First-principles data

| formula | space group | method | energy of formation [eV/atom] |
|---|---|---|---|
| TiZr2O6 | I4/mmm | SevenNet-l3i5 (machine-learned potential) | -3.08 |
| Ga5AlAsSb5 | Cm | DFT-PBE | -0.17 |